Simulation summary

## Al5NAs3Sb (space group Cm, no. 8), tellurium-on-arsenic substitution (site 1 of 3), 1 out of 18
MACE-MPA-0 (machine-learned potential) results
substitution energy: 0.2 eV

## Sr2MgIn3Al4 (space group P-4m2), Sn substituting for Al (site 1 of 3), 1 in 16
rVV10 results
remark: doubtful: it includes the strain energy of another functional's geometry
substitution energy: 0.1 eV

## Fe6Co5Pd (space group P-3m1, no. 164), manganese-on-cobalt substitution (site 3 of 3), 1 out of 15
DFT-r2SCAN results
substitution energy: 0.7 eV

## InBiO4 (space group Cmmm, no. 65), chlorine-on-oxygen substitution (next to 2 Bi and 1 In), 1 out of 16
MACE-MPA-0 (machine-learned potential) results
substitution energy: 0.8 eV

## DyAgCu4 (space group F-43m, no. 216), iron-on-copper substitution, 1 out of 16
DFT-PBEsol results
remark: doubtful
substitution energy: 0.9 eV

## Y6BiP2Te3 (space group P-1), Gd substituting for Y (next to 1 Bi, 2 P and 3 Te), 1 in 18
DFT-PBEsol results
substitution energy: 0.0 eV

## ZrTiTa2N4 (space group Pmm2), Nb substituting for Zr, under -1% of biaxial strain in the (001) plane (on the ordered crystal's own axes), 1 in 4
TPSS results
remark: doubtful: it includes the strain energy of another functional's geometry
substitution energy: 1.0 eV

## Ca4MgAg5 (space group P4/mmm), Sn substituting for Mg, 1 in 4
DFT-PBEsol results
remark: doubtful
substitution energy: 0.0 eV